{"formula": "Sb_Si substitutional defect at the coincidence-site interface of tetragonal-phase WSi2(110) and Ta-terminated WC-structured TaN(0001)", "case": "substituting for Si 1.0 Å from the interface plane, one solute atom per 0.71 nm², matched at 4:9 surface cells, rotated by 0.2°, TaN strained by 3.1% and 2.3%", "xc": "r²SCAN", "remark": "not checked against measurements; an idealized interface, with no sites tried inside the TaN", "ΔE_seg from a substitutional site in bulk WSi2 (negative = attractive) [eV]": -0.52}
{"formula": "Cu substituted for Si at the (211) twin boundary of C11b-type WSi2", "case": "one solute atom per 0.85 nm²", "xc": "r²SCAN", "remark": "not checked against measurements", "E_seg,min (from a substitutional site in bulk WSi2, negative if bound) [eV]": -0.43}